Formula; Space group; System; Functional; Remark; Result
Pt3Hg; Pm-3m; Zn substituting for Hg, 1 in 8; DFT (PBEsol); -; substitution energy E_sub -1.33 eV
Ca2HfGeO6; Fm-3m; -; DFT (PBEsol); -; "ρ 6.022 g cm⁻³; ⟨d_NN⟩ 2.061 Å; unit cell dimension a 7.782 Å; mean Ca–neighbor distance (12 nearest neighbors) 2.752 Å"
trigonal Te; No. 152; -; DFT-LDA; -; theoretical energy gap between occupied and unoccupied states 0.000 eV
In4Ga4P2Sb5As; No. 42; -; PET-OMat-S (machine-learned potential); -; mean atomic volume 29.8 Å^3/atom
WMoSe2Te2; Pm; Ta substituting for Mo, 1 in 4; rev-vdW-DF2; -; "unit cell dimension a 5.945 Å; b lattice parameter 3.442 Å; c lattice constant 7.090 Å; average distance from the impurity site to the 6 nearest atoms 2.677 Å; ΔV_atom/V_atom 0.309 %"
MgLa2Ni2; No. 127; neutral missing Ni atom, supercell size: 30 atoms; PW91; -; density of electronic states g(E) within roughly 0.4 eV on either side of the Fermi level 0.762 states/eV per atom
3R-MoSe2; -; -; GFN1-xTB (tight binding); doubtful: it relaxed to a cell whose proportions differ from the given one's by over 8%; mean atomic volume 20.2 Å^3/atom
SiC; No. 160; Ga substituting for Si, biaxial ε_∥ = -1% on (111), doping level 1/16; MACE-MPA-0+D3(BJ) (machine-learned potential); -; substitution energy E_sub 1.66 eV